Simulation summary

Compound	Space group	Case	Method	Remark	Result	lab value
TaS2	-	sheet	DFT-r2SCAN	-	work function 5.12 eV	-
LaYPt4Si4	Cmmm, No. 65	-0.5% uniaxial strain parallel to [100]	PET-OMAD-S (machine-learned potential)	-	volume 17.9 Å³ per atom	-
Mg2AsBr	R3m, No. 160	-	PET-OMat-S+D3(BJ) (machine-learned potential)	without LO-TO splitting	highest zone-center phonon 340 cm⁻¹	-
CaZrCo10	P6/mmm, No. 191	-	PET-OMat-S (machine-learned potential)	without LO-TO splitting	highest zone-center phonon 322 cm⁻¹	-
ordered GaP0.5As0.5	P3m1, No. 156	P3m1 ordering, 17% unlike pairs	GFN1-xTB (tight binding)	-	volume 23.2 Å³ per atom	-
LaAlO3	P3m1, No. 156	-	GW (G₀W₀@PBE)	-	computed smallest direct gap 3.846 eV	LaAlO3 (perovskite, R-3c): band gap = 5.6 eV
Hf3NbO8	P-4m2, No. 115	at 6 GPa	DFT-r2SCAN	-	lattice constant a 3.533 Å; lattice constant c 10.13 Å; density 9.928 g/cm³; mean distance to the nearest neighbour 2.044 Å; mean distance from the Nb site to its 4 nearest neighbours 2.032 Å	-
Zn3SeTe2	I-4m2, No. 119	-	DFT (LDA)	-	formation energy -0.34 eV per atom	-